DFT results

Formula	Symmetry	System	Method	Remark	Result
ZrTiSe2S2	P3m1	point defect I_S (site 3 of 4), 1/12 substitution	PBE+D3(BJ)	-	density of states within about 0.4 eV of the Fermi level 0.295 states/eV per atom
Hf2Zr2C3N	R-3m	point defect Pb_Hf, 1/8 substitution	DFT-PBEsol	-	density of states within about 0.4 eV of the Fermi level 0.205 states/eV per atom
NbSiC2	R3m	neutral C vacancy (next to 1 Nb and 3 Si), 28-atom cell	DFT-PBEsol	-	density of states within about 0.4 eV of the Fermi level 0.406 states/eV per atom
cubic Laves phase Be2Ta	-	point defect Mo_Ta, 1/8 substitution	DFT-r2SCAN	-	density of states within about 0.4 eV of the Fermi level 0.530 states/eV per atom
Ti2TaVSi4	Pmm2	point defect Zr_V, 1/4 substitution	DFT-PBE	-	density of states within about 0.4 eV of the Fermi level 0.587 states/eV per atom
InGaAsSb	P3m1	point defect Si_Ga, 1/9 substitution	TPSS	-	density of states within about 0.4 eV of the Fermi level 0.164 states/eV per atom
Mo3ReS8	Imm2	point defect Va_S× (site 4 of 4), 24 atoms per supercell	r2SCAN+D3(BJ)	-	density of states within about 0.4 eV of the Fermi level 0.171 states/eV per atom
AgAlSb4O12	P2/m	point defect Va_Sb× (site 2 of 2), 36 atoms per supercell	DFT-r2SCAN	doubtful	density of states within about 0.4 eV of the Fermi level 0.432 states/eV per atom
FeCo3Pd2	P3m1	Cu substituting for Fe (next to 6 Fe and 6 Pd), 25% Cu	DFT-PBEsol	-	density of states within about 0.4 eV of the Fermi level 1.062 states/eV per atom; spin polarisation near the Fermi level -44.40 %; net spin moment of the cell 29.59 μB; largest spin moment on one atom 2.835 μB
MnP-type NiSi	-	point defect Sn_Si, 1/16 substitution	DFT (LDA)	-	density of states within about 0.4 eV of the Fermi level 0.297 states/eV per atom
HfTiGe2Si2	F222	-	DFT-PBE	-	density of states within about 0.4 eV of the Fermi level 0.333 states/eV per atom
Zr2Ta3C5	C2/m	point defect Pb_Ta (site 1 of 2), doped with 11.1% lead	DFT-PBEsol	-	density of states within about 0.4 eV of the Fermi level 0.283 states/eV per atom
LaRhSi3	I4mm	-	DFT-PBEsol	-	density of states within about 0.4 eV of the Fermi level 0.334 states/eV per atom
GaAlNAs	P3m1	-	SCAN	-	density of states within about 0.4 eV of the Fermi level 0.073 states/eV per atom
HfZr5N6	P-6m2	-	DFT (LDA)	-	density of states within about 0.4 eV of the Fermi level 0.261 states/eV per atom
Ti2Pd3	Cmcm	point defect Ag_Pd (next to 4 Pd and 8 Ti), doped with 16.7% silver	DFT-r2SCAN	-	density of states within about 0.4 eV of the Fermi level 0.769 states/eV per atom